First-principles data

## Nb2V3Ru (space group Cmmm)
r2SCAN meta-GGA results
density: 8.225 g/cm³
mean distance to the nearest neighbour: 2.629 Å
lattice constant a: 4.406 Å
lattice constant b: 13.11 Å
lattice constant c: 3.073 Å
mean distance from Nb to its 8 nearest neighbours: 2.696 Å

## Co5Cu (space group P-6m2), (11-20) surface, 3.7 Å film
MACE-MPA-0 (machine-learned potential) results
surface energy: 2.44 J/m²

## Ag2GeSSe2 (100) surface (space group Cmc21), film thickness 6.1 Å
PET-OMat-S (machine-learned potential) results
surface energy: 0.09 J/m²

## Hf3AlN (space group Cmcm), substitutional fluorine on the nitrogen site, substitution level 1/6
PET-MAD-S 1.6 (machine-learned potential) results
substitution energy: 0.68 eV

## silver tetrabromomercurate(II) (Ag2HgBr4) (space group I-42m), substitutional chlorine on the bromine site, substitution level 1/20
r2SCAN+D4 results
calculated widest gap near the Fermi level: 1.682 eV
calculated gap between filled and empty levels: 1.682 eV

## Pd3Au4Cu (010) surface (space group C2/m), film thickness 10.0 Å
DFT-LDA results
work function: 5.43 eV

## Ga4NP3 (11-20) surface (space group P3m1), film thickness 7.4 Å
r2SCAN meta-GGA results
mean distance to the nearest neighbour: 2.154 Å
distance between the film's outermost nuclei: 6.292 Å
shortest distance between two atoms: 1.845 Å

## LiCdBO3 (space group P-1), (001) surface, 16.5 Å film
PET-OMAD-S (machine-learned potential) results
surface energy: 0.31 J/m²

## YPd3Au4 (010) surface (space group Immm), film thickness 10.3 Å
r2SCAN meta-GGA results
surface energy: 1.32 J/m²

## Na2LaSbTe4 (space group P2/m), neutral lanthanum-on-antimony antisite defect, 32-atom supercell, referenced to the pure elements
HSE06 hybrid DFT results
remark: doubtful: it includes the strain energy of another functional's geometry
formation energy: -4.62 eV

## Sc3CoAl3Sn2 (10-10) surface (space group P-62m), film thickness 12.0 Å
r2SCAN+rVV10 results
surface energy: 1.29 J/m²

## HfAuIn (110) surface (space group I4/mmm), film thickness 7.2 Å
HSE12 results
remark: doubtful: it includes the strain energy of another functional's geometry
surface energy: 1.26 J/m²

## V12RuGe3 (space group Pmmm), neutral V vacancy (site 3 of 5), 32-atom cell
DFT (PBEsol) results
density of states within about 0.4 eV of the Fermi level: 1.012 states/eV per atom

## tin ditelluride (SnTe2) (space group P63mc), substitutional bismuth on the tin site, substitution level 1/8
r2SCAN+SOC results
density of states within about 0.4 eV of the Fermi level: 0.464 states/eV per atom

## PrCoGe3 (space group I4mm)
HSE06 hybrid DFT results
calculated band gap: 0.00 eV

## BaMgPF (101) surface (space group P4/nmm), film thickness 7.8 Å
HISS+SOC results
remark: doubtful: it includes the strain energy of another functional's geometry
surface energy: 0.74 J/m²